Calculated properties

CsCl-type IrAl; DFT (r2SCAN); volume 13.4 Å³/atom
scheelite-type yttrium orthovanadate; r2SCAN, of the electrons alone, at long wavelengths; refractive index 2.144; birefringence 0.093; vs measured: YVO4 (tetragonal, I41/amd): refractive index 2.1 (single crystal, average index), size of the birefringence 0.23 (single crystal, at 589 nm)
Ga1 Li1 Mg1 (P3m1, no. 156), wavelength: 300, thickness: 10; DFT (PBEsol); least plasma energy over polarisations 4.87 eV; reflectance at 300 nm 81 %; plasmonic quality −ε1/ε2 at 300 nm 2.60; lightness L* 87; redness a* 0.00; yellowness b* -7
AuAlTe2 (I-42d); r2SCAN+D4; formation energy -0.32 eV/atom
Cl2 Hf1 K4 Te3 (P21/m, no. 11); r2SCAN+rVV10; net magnetic moment 0.00 μB/atom
O8 Pb1 Se2 Tl2 (R-3m, no. 166); r2SCAN+rVV10 (remark: without LO-TO splitting); highest zone-center phonon frequency 866 cm-1
Lu5YCu4 (P4/mmm); DFT (r2SCAN); volume 21.5 Å³/atom
Ag1 Li1 Te1 (P4/nmm, no. 129); r2SCAN+rVV10; formation energy -0.61 eV/atom
Cu1 La2 Se4 Tl1 (Cmcm, no. 63), temperature: 300; Boltzmann equation in r2SCAN+rVV10; mean lattice thermal conductivity at 300 K by the Boltzmann equation in r2SCAN 0.58 W/(m K)
Ga3 Ni1 Y2 (P3m1, no. 156); DFT (r2SCAN); formation energy -0.69 eV/atom
Mg3Rh2Hg (P4/mmm); DFT (r2SCAN); formation energy -0.42 eV/atom
γ-GaSe (R3m); DFT (r2SCAN); density 4.80 g/cm³; energy above competing phases -95 meV/atom; cohesive energy 3.38 eV/atom; vs measured: GaSe (phase not stated): density 5.03 g/cm³ (298 K)
RaBeCl4 (I41/a); r2SCAN+rVV10; net magnetic moment 0.00 μB/atom
HgWO4 (mercury tungstate) (P2/c, no. 13); r2SCAN+rVV10; formation energy -1.73 eV/atom; vs measured: HgWO4 (C2/c): formation enthalpy -937 kJ/mol (298 K)
Hg2P2O7·2H2O (P-1, no. 2); r2SCAN+rVV10; density 5.51 g/cm³; energy above competing phases 4 meV/atom; cohesive energy 4.07 eV/atom
Na1 Sc4 Se5 (R-3m, no. 166); r2SCAN+rVV10, from the optical spectrum; plasma energy of the free electrons 2.59 eV